DFT results

With WC, we obtain for ReSSe (F-43m) an enthalpy of formation of -0.54 eV/atom.

Calculations on Y4PSb3 (Cmmm) (on the lattice of Sc4PSb3) with HSE yield a calculated bandgap energy of 0.00 eV.

Calculations on PbSnSeTe (P2/m) with optB88-vdW yield an enthalpy of formation of -0.45 eV/atom.

With PET-OMat-S+D3(BJ) (machine-learned potential), we obtain for HgK2Cl4 (C2/m) a Voigt–Reuss–Hill shear modulus of 7.47 GPa, a VRH Young's modulus of 19.51 GPa, a ν_VRH of 0.306, a longitudinal sound speed in the polycrystalline material of 2.772 km s⁻¹, a polycrystalline shear wave velocity of 1.465 km s⁻¹ and a Debye temperature ΘD from the average sound velocity of 159.3 K.

With HISS, we obtain for Mo2WVSi8 (P4/mmm) an electronic DOS in a window of about ±0.4 eV centered on the Fermi energy of 0.172 states/eV per atom.

Calculations on InAlGa2As4 (Amm2) with HSE yield a ρ_calc of 4.968 g/cc, a mean NN distance of 2.480 Å, a lattice parameter along the a axis of 4.092 Å, a lattice constant b of 8.184 Å, a lattice constant c of 11.60 Å and a mean bond length at the Al site for 4-fold coordination of 2.489 Å.

With r²SCAN+SOC, we obtain for half-Heusler SnPtMg an electronic DOS in a window of about ±0.2 eV centered on the Fermi energy of 0.419 states/eV per atom and a mean carrier speed at the Fermi energy of 9.521 10⁵ m/s.

With r²SCAN, we obtain for BaCrO3 (Pm-3m) (on the lattice of BaMoO3) a calculated bandgap energy of 0.00 eV.

With WC, we obtain for Y3LuB4 (Cm) (remark: doubtful: it includes the strain energy of another functional's geometry) an enthalpy of formation of -0.44 eV/atom.

With GGA-PBEsol, we obtain for AgY2C (R-3m) an enthalpy of formation of -0.27 eV/atom.

With r²SCAN, we obtain for BaTeSe2 (P4mm) (+2% biaxial strain in the (001) plane, other dimensions held) (remark: doubtful: the k-points may have missed a band edge, or a crossing of bands) an electronic DOS in a window of about ±0.2 eV centered on the Fermi energy of 0.048 states/eV per atom.

Calculations on In3AlAg4Mg2Sr2 (Cm) with AM05 yield an electronic DOS in a window of about ±0.4 eV centered on the Fermi energy of 0.418 states/eV per atom.

With HSE06+D3, we obtain for C3BrN (P21/m) an avg. 1NN shell distance (Br site) of 1.764 Å.

With GGA-PBEsol, we obtain for PdAs2 (C2/c) (remark: doubtful: the gap is so narrow that the bands may be inverted) a direction-averaged hole mass mh (harmonic mean) of 0.312 m₀.

With GGA-PBEsol, we obtain for IrSc2Mg (P4/mmm) a ρλ product along [001] of 12.20 10⁻¹⁶ Ω m².

With r²SCAN, we obtain for NiFe2W (P4/mmm) an atomic volume of 11.9 A^3/atom.

Calculations on MoW3Se8 (P-6m2) (biaxially strained by +1.2% in the (0001) plane) with TASK yield a calculated bandgap energy of 0.90 eV.

Calculations on AuPtIrMn (Pmmm) with HSE (remark: not the ground state) yield a net spin moment of 1.35 μB/atom.

With AM05, we obtain for In2Ni9Sb (P-3m1) an electronic DOS in a window of about ±0.4 eV centered on the Fermi energy of 1.100 states/eV per atom, a DOS spin polarization near EF of -3.91 % and a maximum site-projected spin moment of 0.036 Bohr magnetons.

With HSE, we obtain for Pb2FeLiO6 (R3) a net spin moment of 0.50 μB/atom.

With GGA-PBEsol, we obtain for InCuY (P-62m) an electronic DOS in a window of about ±0.4 eV centered on the Fermi energy of 0.514 states/eV per atom.

With GGA-PBEsol, we obtain for CuHf (P4/nmm) a Debye temperature ΘD from the average sound velocity of 293.4 K.

With PET-OMAD-S (machine-learned potential), we obtain for CdAgCu (I4mm) (remark: doubtful: it relaxed to a cell whose proportions differ from the given one's by over 8%) a single-crystal elastic constant C44 of 61.83 GPa and a ν_VRH of 0.400.

With r²SCAN+rVV10, we obtain for SrPtAl2Si (I4mm) a calculated bandgap energy of 0.00 eV.